First-principles data

Compound & Symmetry & System & Functional & ΔE_f [eV] \\
\hline
Sr3Pd7Al2 & C2/m & neutral Pd-on-Al antisite, 36-atom cell, from the pure elements & PBEsol & 1.49 \\